First-principles data

Calculations on BeNb₂O₄ (Pm) with r2SCAN meta-GGA yield a density of 5.80 g/cm³ and a cohesive energy of 6.56 eV/atom.
Experimentally, NdP (Fm-3m) has a density of 5.94 g/cm³ (X-ray). Calculations on NdP (Fm3̄m) with r2SCAN meta-GGA yield a density of 5.64 g/cm³, an energy above competing phases of -244 meV/atom and a states at Fermi level of 0.08 per eV per atom.